Computed values

| crystal | space group | theory | hole effective mass in the lightest direction [m_0] | maximum eigenvalue of the hole effective-mass tensor [m_0] | splitting between the top two valence bands at the VBM [eV] | minimum energy separation to the next conduction band for states near the CBM [eV] | smallest energy separation to the next band among states near the valence band maximum [eV] |
|---|---|---|---|---|---|---|---|
| PbSbO3Cl | R-3 | a calculation of effective masses (r²SCAN on HSE06+D3's structure, without spin-orbit coupling) | 4.13 | 5.03 | 0.69 | 1.17 | 0.29 |